Calculated properties

Mo on the Co site at the CSL interface between Si-terminated CoSi2(111) and N-terminated TaN(0001) in the WC structure (solute coverage 1 atom per 0.86 nm², 7:12 coincidence cell, 10.9° rotation, TaN strained -2.2% and -2.2%) was studied in r2SCAN (remark: not checked against measurements; an idealized interface, with no sites tried inside the TaN; a lower structure may exist; the clean interface may be only metastable), where its segregation energy from its most stable form, off the lattice sites beside an empty Co site, in bulk CoSi2 (negative if bound) (most stable site) equals -2.20 eV.